Simulation summary

formula	symmetry	case	functional	remark	result
ordered MoS0.5Te1.5	P3m1	+3% biaxial strain in the (0001) plane, other dimensions held	rev-vdW-DF2	-	avg. NN distance rNN 2.660 Å; minimum first-shell coordination distance d_min of S 2.489 Å; longest S–X distance (X = first-shell neighbor) 2.489 Å
iron germanide (Fe13Ge3)	Pm-3m	+3% uniaxial strain along [111], other dimensions held	DFT (PBEsol)	-	avg. NN distance rNN 2.435 Å; minimum first-shell coordination distance d_min of Fe 2.420 Å; longest Fe–X distance (X = first-shell neighbor) 2.530 Å
ZnAlSbS	R3m	on the lattice of CdAlSbS	DFT (r2SCAN)	-	avg. NN distance rNN 2.495 Å; average of the 4 shortest interatomic distances from the Zn site 2.636 Å
Lu-Co-Zn compound Lu3Co2Zn	P4/mmm	on the lattice of Y3Co2Zn	DFT (PBEsol)	-	avg. NN distance rNN 2.872 Å; mean radius of the first coordination shell around the lutetium site 3.078 Å
osmium rhenium oxide (OsReO6)	-	2D form, +3.2% biaxial strain in its plane	DFT (r2SCAN)	-	avg. NN distance rNN 1.841 Å; out-of-plane distance between the outermost atoms 6.063 Å; minimum first-shell coordination distance d_min of Re 1.687 Å; longest Re–X distance (X = first-shell neighbor) 2.118 Å
AgTmSe2	R-3m	on the lattice of NaTmSe2	DFT (PBEsol)	-	avg. NN distance rNN 2.904 Å; average of the 6 shortest interatomic distances from the Ag site 2.921 Å
Ru-Pd-Al-Sn compound Ru3Pd3Al5Sn	Cmm2	on the lattice of Ru3Pd3Al5Ga	DFT (r2SCAN)	-	avg. NN distance rNN 2.557 Å; average of the 14 shortest interatomic distances from the Sn site 2.816 Å
Mg3Pb4S3Se4	R3m	+2.25% shear strain between [11-20] and [0001]	DFT (r2SCAN)	-	avg. NN distance rNN 2.820 Å; minimum first-shell coordination distance d_min of S 2.650 Å; longest S–X distance (X = first-shell neighbor) 3.043 Å
FeOCl	P2/c	on the lattice of FeOBr	rVV10	-	avg. NN distance rNN 2.082 Å; average of the 2 shortest interatomic distances from the Cl site 2.399 Å
SnCu2SbBi2	Cm	on the lattice of SnAu2SbBi2	DFT (PBEsol)	-	avg. NN distance rNN 2.808 Å; mean radius of the first coordination shell around the copper site 2.933 Å
strontium magnesium tin oxide (SrMgSn2O6)	R3	on the lattice of MgCdSn2O6	hybrid DFT (HSE06)	-	avg. NN distance rNN 2.064 Å; average of the 6 shortest interatomic distances from the Sr site 2.488 Å
kesterite CdCu2GeSe4	I-4	on the lattice of MgCu2GeSe4	hybrid DFT (HSE06)	-	avg. NN distance rNN 2.420 Å; average of the 4 shortest interatomic distances from the Cd site 2.617 Å
NiAgCu6	Pmm2	+2% biaxial strain in the (010) plane, other dimensions held	DFT (r2SCAN)	-	avg. NN distance rNN 2.528 Å; minimum first-shell coordination distance d_min of Ni 2.486 Å; longest Ni–X distance (X = first-shell neighbor) 2.666 Å
BaGe3O4	P-62c	+2.4% biaxial strain in the (10-10) plane, other dimensions held	DFT (r2SCAN)	-	avg. NN distance rNN 2.032 Å; minimum first-shell coordination distance d_min of Ba 2.773 Å; longest Ba–X distance (X = first-shell neighbor) 2.920 Å
HfZrSTeSe2	Pm	-2.25% biaxial strain in the (100) plane, other dimensions held	r²SCAN+D3(BJ)	-	avg. NN distance rNN 2.619 Å; minimum first-shell coordination distance d_min of Te 2.868 Å; longest Te–X distance (X = first-shell neighbor) 2.886 Å
Ge2S2SeTe	Cm	on the lattice of Sn2S2SeTe	r²SCAN+rVV10	-	avg. NN distance rNN 2.525 Å; average of the 6 shortest interatomic distances from the Ge site 2.955 Å
gamma-TeO2	P212121	+2.25% shear strain between [010] and [100]	hybrid DFT (HSE06)	-	avg. NN distance rNN 1.863 Å; minimum first-shell coordination distance d_min of Te 1.849 Å; longest Te–X distance (X = first-shell neighbor) 2.150 Å
Ti-Ni-Co compound TiNiCo2	P4/mmm	on the lattice of TiRhCo2	DFT (r2SCAN)	doubtful	avg. NN distance rNN 2.573 Å; average of the 12 shortest interatomic distances from the Ni site 2.579 Å
In5N2Sb3	Imm2	on the lattice of In5N2As3	DFT (r2SCAN)	-	avg. NN distance rNN 2.355 Å; average of the 4 shortest interatomic distances from the Sb site 2.707 Å
Pd5CuAg4	P4/mmm	on the lattice of Pd5CuIn4	DFT (r2SCAN)	-	avg. NN distance rNN 2.771 Å; mean radius of the first coordination shell around the silver site 2.923 Å
Mo2SnS6	P-3m1	on the lattice of Zr2SnS6	r²SCAN+rVV10	-	avg. NN distance rNN 2.530 Å; average of the 6 shortest interatomic distances from the Mo site 2.505 Å
Li2CdSiS2Te2	C2	on the lattice of Li2ZnSiS2Te2	DFT (PBEsol)	-	avg. NN distance rNN 2.329 Å; average of the 4 shortest interatomic distances from the Cd site 2.629 Å
V2AuAl	I4/mmm	on the lattice of Ta2AuAl	DFT (r2SCAN)	-	avg. NN distance rNN 2.767 Å; average of the 12 shortest interatomic distances from the V site 2.881 Å
Hg2Zn2SeTe3	P3m1	on the lattice of Pb2Zn2SeTe3	DFT (r2SCAN)	-	avg. NN distance rNN 2.650 Å; average of the 3 shortest interatomic distances from the Hg site 2.665 Å